Simulation summary

r2SCAN+rVV10//rev-vdW-DF2 gives NH2 adsorbed on (0001)-oriented ruthenium after prior adsorption of 1.3 C₅H₅ groups per nm² (A = 1.59 nm²) (remark: the same calculation in rev-vdW-DF2 missed its lab check on clean surfaces; the clean surface's cell may differ in width) a weakening of adsorption relative to the clean surface (positive if weaker) of 0.05 eV.
r2SCAN+rVV10//rev-vdW-DF2 gives H2 adsorbed on Mo(110) precovered with 2.7 CH2CHCH2 per nm² (1.12 nm² cell) (remark: the same calculation in rev-vdW-DF2 missed its lab check on clean surfaces; it may split as it lands) a weakening of adsorption relative to the clean surface (positive if weaker) of -0.03 eV.